| crystal | symmetry | system | method | remark | result |
|---|---|---|---|---|---|
| LiNbO3-type ZnSnO3 | R3c | - | r2SCAN | - | largest linear electro-optic coefficient 2.22 pm/V; max. electro-optic FOM (n³r) 20.3 pm/V; maximum n³r/ε with ε along the applied field 1.05 pm/V |
| monoclinic Cu2ZnSnSe3S | No. 8 | holes | r2SCAN + SOC | The undoped crystal's own electrons and holes change the coefficient by 10 μV/K or more up to 10¹⁹ per cm³ at 300 K, up to 10²⁰ at 600 K and up to 10²⁰ at 900 K, and the second set's often at heavier doping and lower temperature too. Those values, of which some even have their sign reversed, hang on the gap, and on giving electrons and holes the same relaxation time. r2SCAN usually makes a gap too narrow. HSE06 gives these bands a gap of 0.68 eV | 600 K Seebeck coefficient when doped to 1e+18 carriers per cubic centimeter -51 uV/K; 600 K Seebeck coefficient when doped to 1e+19 carriers per cubic centimeter 60 uV/K; 600 K Seebeck coefficient when doped to 1e+20 carriers per cubic centimeter 245 uV/K; 600 K Seebeck coefficient when doped to 1e+21 carriers per cubic centimeter 117 uV/K |